Calculated properties

* MoCo₆Si₆ [P6/mmm], (101̄1) slab, 3.7 Å thick: PET-OMat-S (machine-learned potential) surface energy 1.8 J/m2